| formula | case | functional | remark | result |
|---|---|---|---|---|
| RhCl(PF3)2(ads) → Rh(PF3)2(ads) + Cl(ads) on Rh(211) at a Cl precoverage of 5.6 nm⁻² | periodic surface cell of 1.78 square nanometres | RPBE//rev-vdW-DF2 | a bond is so stretched that an adsorbate may be little more than its pieces; an adsorbed state may be short-lived; it may split as it lands; the saddle has no imaginary mode on a rigid slab | activation barrier from the adsorbed reactant 0.14 eV |
| dissociation of adsorbed HCHO into CH2* and O* on Ru(0001) carrying 0.6 p-cymene per nm² | 1.59 nm² cell, cymene: p-cymene | RPBE//rev-vdW-DF2 | - | activation barrier from the adsorbed reactant 0.92 eV; reverse activation barrier from the separately adsorbed products 1.96 eV |